DFT results

crystal	symmetry	system	functional	remark	result
amorphous In-Ga-Zn oxide (In:Ga:Zn = 1:4:1)	-	In atom (neighbours O at 2.04, 2.08, 2.15, 2.19 and 2.38 Å; nearest metal Ga at 3.11 Å; 4.35 Å from the defect) at an O vacancy (charge +1; the missing O was bonded to 1 In and 2 Ga; nearest metals Ga at 1.8 Å, Ga at 1.9 Å, In at 2.2 Å, Ga at 3.0 Å and Ga at 3.2 Å)	r2SCAN meta-GGA	a learned potential made the glass; this form is never the stable one in HSE06	Ns↑ − Ns↓ in the atom's PAW sphere 0.002 electrons; p-orbital spin population in the atom's PAW sphere 0.000 electrons; d-projected spin population within the atomic PAW sphere 0.000 electrons
the gas-phase reaction MoOCl4 + Si(OH)(OSiH3)3 → MoO(OH)Cl3 + SiCl(OSiH3)3	-	second reactant: a molecular model of a lone silanol; surface modeled: silica	r²SCAN-D4//ωB97X-D3(BJ)	not checked against measurements	ΔH_rxn at 298 K 16.7 kJ mol⁻¹
the aqueous oxidation of the Si-Sn bond of SiF3-SnH3 (a cluster model of SiGeSn) by H2O2	-	3 further explicit waters, etchant at 1 mol/L, multistep oxidation	ωB97M-V/SMD//B3LYP-D4	this method missed its lab check	reactant complex (RC) electronic energy relative to infinitely separated reactants -23.7 kJ mol⁻¹; electronic energy of the first transition state (Si–O bond formation with hydrogen transfer) with respect to the isolated reactants -12.2 kJ mol⁻¹; electronic energy of the adduct intermediate relative to the separated reactants -26.4 kJ mol⁻¹; electronic energy of the second transition state relative to the separated reactants (Sn-O forms, Si-Sn breaks, O-O breaks and H transfer) 11.6 kJ/mol; electronic energy of the post-reaction complex with respect to the separated reactants -524.6 kJ mol⁻¹
product complex for the gas-phase ligand-exchange reaction MoOCl3 + Al(CH3)3 → MoO(CH3)Cl2 + Al(CH3)2Cl	-	calculated as a doublet	ωB97X-D3(BJ)	-	length of the Mo–Cl bond that is cleaved in the reaction 2.49 Å; molybdenum-chlorine bond order from Mayer analysis for the bond that the reaction breaks 0.59; length of the Al–C bond that is cleaved in the reaction 4.89 Å; aluminum-carbon bond order from Mayer analysis for the bond that the reaction breaks 0.00; d(Mo–C) for the bond formed by the reaction 2.11 Å; MBO(Mo–C) for the bond formed during the reaction 1.09
the gas-phase reaction AlHMe2 + HF → AlHMeF + CH4	-	-	r²SCAN-D4//PBE0-D3(BJ)	-	enthalpy of reaction at 298 K -196.8 kJ mol⁻¹
otherwise H-terminated Si(110)	-	band of the bend of SiH bonded to three Si (4 modes per cell) at the reacting site before the step Cl* + H* → HCl(g) (at two bonded surface atoms (Si-Cl and Ge-H)), simulation cell of 1.3 nm²	DFT (PBEsol)	-	harmonic freq. (intensity-weighted avg.) 587 cm⁻¹
Lu1 Ni1 Pb1	P-62m	at the r2SCAN equilibrium geometry	HSE06 hybrid DFT	-	(ρ₀λ)_a, constant mean free path 54.2 ×10⁻¹⁶ Ω m²; c-axis ρ₀λ figure of merit in the constant-mean-free-path approximation 10.8 ×10⁻¹⁶ Ω m²; ρλ product (constant mean free path, from the direction-averaged conductivity) 23.2 ×10⁻¹⁶ Ω m²
amorphous Ga2O3	-	Ga atom (neighbours O at 1.88, 1.90, 1.90 and 1.99 Å; nearest metal Ga at 2.76 Å; 2.0 Å from the defect) at an O vacancy (charge +1; the missing O was bonded to 3 Ga; nearest metals Ga at 1.7 Å, Ga at 2.0 Å, Ga at 2.8 Å, Ga at 3.1 Å and Ga at 3.4 Å)	r2SCAN meta-GGA	a learned potential made the glass; it may ionize in a larger cell; this form is never the stable one in HSE06	Ns↑ − Ns↓ in the atom's PAW sphere 0.057 electrons; p-orbital spin population in the atom's PAW sphere 0.039 electrons; d-projected spin population within the atomic PAW sphere 0.011 electrons
reaction MoOF4(g) + 7/4 chd(g) → Mo(s) + 5/3 C6H6(g) + 1/2 CO2(g) + 4 HF(g)	-	chd: 1,3-cyclohexadiene	CCSD(T) with measured sublimation enthalpies	-	ΔHr at 298 K -0.48 eV
a-HfO2 slab with 6.7 surface OH per nm²	-	reaction O-H* + HfCp2Me2 → O-Hf(C5H5)2Me* + CH4 (HfCp2Me2 = bis(cyclopentadienyl)dimethylhafnium) at a full inhibitor layer of trimethoxy(propyl)silane (bound by Si(nPr)(OMe)3 + H* → SiC5H13O2* + CH4O; 2.5 per nm²), less one molecule per cell,, A = 1.19 nm², P = 10 Pa	transition-state theory on HSE06-D3(BJ)//r²SCAN+rVV10	not checked against measurements; one patch of a glass that a learned potential made; with estimated vibrations	lg(r_net / s⁻¹) per site, competing pathways excluded, T = 150 °C -7.3; lg(r_net / s⁻¹) per site, competing pathways excluded, T = 250 °C -6.4; lg(r_net / s⁻¹) per site, competing pathways excluded, T = 350 °C -5.7
gaseous propene	-	C atom (bonded to 2 H and C), isolated molecule	r²SCAN+rVV10	-	bond length d(C-H) 1.08 Å; C-C bond distance 1.33 Å
corundum (aluminium oxide)	-	interstitial Mg	HSE06 hybrid DFT	a lower state may be missing; a charge may not be stable; the host's gap may be too narrow; this method missed its lab check	E(+1/+2) - E_VBM 7.70 eV; E_CBM - E(+1/+2) 0.41 eV; E(0/+1) - E_VBM 7.80 eV; E_CBM - E(0/+1) 0.31 eV
indium gallium zinc oxide (InGaZnO4)	P2/m	F at the O position next to N at the O position, Ga and Zn ordered in rows, charge +1, spin 1/2, on the O site with 2 Ga and 2 Zn at a mean 2.03 Å and the O site with 3 In and 1 Zn at a mean 2.12 Å, about Cs symmetry, nucleus: O with 1 Ga at 1.96 Å and 3 In at 2.19 to 2.24 Å, 2.81 Å from the atom with the most spin, mean of 2 alike	HSE06 hybrid DFT	-	p-orbital spin population in the atom's PAW sphere 0.021 electrons
an O vacancy near the interface of amorphous HfO2 on amorphous SiO2	-	0.3 Å into the amorphous HfO2 from interface 1, total charge +2, reaction: H in the O vacancy + H on a nearby anion → the vacancy + H2	HISS + transition-state theory with a kT/h prefactor	one path at one site in one model; may include a change elsewhere in the stack; not checked against measurements	log10 kf (kf in s⁻¹, ZPE-corrected) at 125 °C -13.4; log10 kf (kf in s⁻¹, ZPE-corrected) at 400 °C -2.4; zero-point-corrected log10 of the reverse reaction rate in s⁻¹ at 125 °C -9.2; zero-point-corrected log10 of the reverse reaction rate in s⁻¹ at 400 °C 0.0
CH3C(C)NCCHN* dissociation into CH3C(C)NC* and HCN* on the Al/Co-terminated CoAl(110) surface	-	-	harmonic transition-state theory on RPBE//rev-vdW-DF2	-	log10(kf/s⁻¹) at 200 °C 2.0; log10(kf/s⁻¹) at 300 °C 4.1; log10(kf/s⁻¹) at 400 °C 5.5
SiO2(101) (α-cristobalite, single SiOH: 4.9 nm⁻²)	-	C atom (in C9H23HfN2O; bonded to 3 H and C; one of 4 alike) of the adsorbed product of the step O-Hf(NEtMe)3* + iPrOH → O-Hf(NEtMe)2(OiPr)* + HNEtMe (earlier: Hf(NEtMe)4 binds at O-H and loses NEtMe as HNEtMe), surface concentration Γ = 0.61 nm⁻²	PBEsol ΔSCF on r²SCAN+rVV10 geometries	not checked against measurements; the product may have lower forms	core-level C 1s binding-energy shift (relative to C bonded to 3 H and C in gaseous iPrOH) -0.72 eV
interface between fcc Ir(111) and C40-type VSi2(0001)	-	layers bottom-up, 3:1 surface cells, max. strain 2%, close-packed directions parallel	r2SCAN meta-GGA	this method missed its lab check; an idealized interface	Wad of the Ir/VSi2 interface with Ir below 4.90 J m⁻²
the aqueous cleavage of the Si-O bond of Si(OH)3-OH by two HF	-	3 further explicit waters, etchant at 1 mol/L, its parts already together, associative path	r²SCAN-D4/SMD//B3LYP-D4	this method missed its lab check	Gibbs free energy of the product complex relative to the separated reactants at 25 °C -10.5 kJ mol⁻¹
first transition state in the aqueous cleavage of the Si-N bond of Si(OH)3-NHSiH3 (a cluster model of silicon nitride) by water (helped by ethylenediamine)	-	3 further explicit waters, etchant at 1 mol/L, associative path; at this point: Si-O forms and H transfer	B3LYP-D4/C-PCM	-	distance between the central Si and the leaving N 1.741 Å; unsigned wavenumber of the imaginary mode 431 cm⁻¹; d(Si–O) of the forming bond 1.953 Å; forming bond–leaving group bond angle 87 degrees
solid Zn(tmeda)Cl2	-	molecular solid, P21/c, 4 f.u. per primitive cell	rev-vdW-DF2	this method missed its lab check on differences between like compounds; this functional's sublimation energies depend on the pseudopotentials	energy of sublimation in the static-lattice approximation 127.2 kJ mol⁻¹; enthalpy change on sublimation at 298 K 121.3 kJ mol⁻¹; energy required to separate the crystal into isolated molecules frozen at their crystal geometry 138.8 kJ mol⁻¹; energy change upon gas-phase geometry optimization of a molecule extracted from the crystal -11.7 kJ mol⁻¹
gas-phase reaction InH2(OiPr) → InH3 + Me2CO	-	-	PBE0-D3(BJ)	not checked against measurements	enthalpy of activation, ΔH‡, at T = 298 K for one step 89.8 kJ mol⁻¹; STS − S_reactants at 298 K and 1 bar, single step -13 J/(mol K)
a-Si3N4 with 4.3 NH2/nm² and 4.3 NH/nm²	-	H2O adsorbed on a full inhibitor layer of acetic acid (bound by AcOH + NH2* → C2H3O2* + NH3; 4.3 per nm²), A = 1.16 nm², P = 10 Pa	transition-state theory on optB88-vdW//r²SCAN+rVV10	r2SCAN+rVV10 missed its lab check on layers' densities and losses; one patch of a glass that a learned potential made; the slab has a lower form	log10 θ_mol,eq (fractional, non-reactive) at 250 °C -6.2
zirconium dodecaboride (ZrB12)	Fm-3m	-	RPBE//rev-vdW-DF2	not checked against measurements	E_form -0.21 eV per atom
N_O defect in a-In-Zn-O (In/Zn = 5/1)	-	O site originally coordinated by Zn (1.90 Å) and two In (2.09 and 2.22 Å)	HSE06 (relaxed in HSE06)	a learned potential made the glass; not checked against measurements, and a related check on crystals missed; one site in one model	effective correlation energy U 0.16 eV